{"formula": "cristobalite-type aluminum orthophosphate", "sg": "I-4", "case": "uniaxially strained by +2.25% along [100]", "xc": "GAM", "energy relative to the unstrained cell [meV/atom]": 0.595, "uniaxial stress, positive in tension [GPa]": 1.241}
{"formula": "AlIn2N4Sc", "sg": "R3m", "case": "+2% equibiaxial strain in (0001), other strain components zero", "xc": "r²SCAN", "energy relative to the unstrained cell [meV/atom]": 13.58, "mean in-plane stress, positive in tension [GPa]": 9.656}
{"formula": "copper aluminium diselenide (CuAlSe2)", "sg": "P4_2/m", "case": "(001) biaxial strain, ε = +0.75%", "xc": "r²SCAN+rVV10", "energy relative to the unstrained cell [meV/atom]": 0.338, "mean in-plane stress, positive in tension [GPa]": 0.281}
{"formula": "Ag2CdGeSe2Te2", "sg": "C2", "case": "(100) biaxial strain, ε = +0.75%", "xc": "PET-OMAD-S (machine-learned potential)", "energy relative to the unstrained cell [meV/atom]": 0.404, "mean in-plane stress, positive in tension [GPa]": 0.308}
{"formula": "ordered Sc0.75Al0.25N", "sg": "C2/m", "case": "(001) biaxial strain, ε = -0.75%", "xc": "vdW-DF2", "energy relative to the unstrained cell [meV/atom]": 1.631, "mean in-plane stress, positive in tension [GPa]": -3.088}
{"formula": "C4Si3Ti", "sg": "P3m1", "case": "uniaxially strained by +1.6% along [0001]", "xc": "r²SCAN", "energy relative to the unstrained cell [meV/atom]": 3.836, "uniaxial stress, positive in tension [GPa]": 7.059}
{"formula": "Au2Ga2SeTe3", "sg": "C2", "case": "(001) biaxial strain, ε = -1.2%", "xc": "GGA-PBEsol", "energy relative to the unstrained cell [meV/atom]": 1.890, "mean in-plane stress, positive in tension [GPa]": -0.902}
{"formula": "orthorhombic copper germanium selenide", "sg": "Imm2", "case": "(001) biaxial strain, ε = -0.5%", "xc": "PET-MAD-S 1.6 (machine-learned potential)", "energy relative to the unstrained cell [meV/atom]": 0.227, "mean in-plane stress, positive in tension [GPa]": -0.337}
{"formula": "AlBPSb", "sg": "P3m1", "case": "(0001) biaxial strain, ε = -1%", "xc": "GGA-PBEsol", "energy relative to the unstrained cell [meV/atom]": 2.735, "mean in-plane stress, positive in tension [GPa]": -2.295}
{"formula": "C3Si5", "sg": "I-42m", "case": "uniaxially strained by +3% along [001]", "xc": "GGA-PBEsol", "energy relative to the unstrained cell [meV/atom]": 7.712, "uniaxial stress, positive in tension [GPa]": 6.929}
{"formula": "Al2BInN4", "sg": "P-42m", "case": "(001) biaxial strain, ε = +1%", "xc": "CHGNet 0.3.0 (machine-learned potential)", "energy relative to the unstrained cell [meV/atom]": 1.327, "mean in-plane stress, positive in tension [GPa]": 2.090}
{"formula": "LaIrH6", "sg": "R-3m", "case": "+2.4% biaxial strain in the (11-20) plane", "xc": "vdW-DF-cx", "energy relative to the unstrained cell [meV/atom]": 4.997, "mean in-plane stress, positive in tension [GPa]": 3.534}
{"formula": "HfO3Zn", "sg": "R3c", "case": "+1.5% [1-100] uniaxial strain, lateral dimensions fixed", "xc": "r²SCAN", "energy relative to the unstrained cell [meV/atom]": 2.504, "uniaxial stress, positive in tension [GPa]": 4.579}
{"formula": "L12 FeNi3", "sg": "Pm-3m", "case": "-3% [110] uniaxial strain, lateral dimensions fixed", "xc": "EAM (force field)", "energy relative to the unstrained cell [meV/atom]": 9.917, "uniaxial stress, positive in tension [GPa]": -10.02}
{"formula": "tungsten triselenide (WSe3)", "sg": "Im-3", "case": "-3% equibiaxial strain in (001), other strain components zero", "xc": "GGA-PBEsol", "energy relative to the unstrained cell [meV/atom]": 31.17, "mean in-plane stress, positive in tension [GPa]": -8.382}
{"formula": "Cu3O4Sr", "sg": "Cmmm", "case": "uniaxially strained by -1% along [010]", "xc": "MACE-MPA-0 (machine-learned potential)", "energy relative to the unstrained cell [meV/atom]": 0.979, "uniaxial stress, positive in tension [GPa]": -2.263}
{"formula": "Hg3MgSSe2Te", "sg": "Cm", "case": "(100) biaxial strain, ε = +2.4%", "xc": "r²SCAN", "energy relative to the unstrained cell [meV/atom]": 8.270, "mean in-plane stress, positive in tension [GPa]": 1.872}
{"formula": "γ-gallium(II) selenide", "sg": "R3m", "case": "+2% [1-100] uniaxial strain, lateral dimensions fixed", "xc": "r²SCAN+D3(BJ)", "energy relative to the unstrained cell [meV/atom]": 3.092, "uniaxial stress, positive in tension [GPa]": 1.988}
{"formula": "Pb3S5SeSn3", "sg": "Cm", "case": "(100) biaxial strain, ε = +0.75%", "xc": "r²SCAN", "energy relative to the unstrained cell [meV/atom]": 0.486, "mean in-plane stress, positive in tension [GPa]": 0.357}
{"formula": "tellurium disulfide (TeS2)", "sg": "P-3m1", "case": "(0001) biaxial strain, ε = +1.5%", "xc": "r²SCAN+D3(BJ)", "energy relative to the unstrained cell [meV/atom]": 3.866, "mean in-plane stress, positive in tension [GPa]": 1.702}
{"formula": "Al4AsP2Sb", "sg": "Amm2", "case": "(001) biaxial strain, ε = +1.5%", "xc": "GGA-PBEsol", "energy relative to the unstrained cell [meV/atom]": 3.311, "mean in-plane stress, positive in tension [GPa]": 1.533}
{"formula": "strontium fluorotitanate (SrTiF6)", "sg": "R-3m", "case": "(0001) biaxial strain, ε = -0.75%", "xc": "r²SCAN", "energy relative to the unstrained cell [meV/atom]": 0.702, "mean in-plane stress, positive in tension [GPa]": -1.192}
{"formula": "Cu2CdSnS2Se2", "sg": "C2", "case": "+1.5% biaxial strain in the (001) plane", "xc": "LDA", "energy relative to the unstrained cell [meV/atom]": 2.603, "mean in-plane stress, positive in tension [GPa]": 1.318}
{"formula": "As2BrCClSr2", "sg": "Cm", "case": "uniaxially strained by -1.5% along [010]", "xc": "GGA-PBEsol", "energy relative to the unstrained cell [meV/atom]": 0.391, "uniaxial stress, positive in tension [GPa]": -0.291}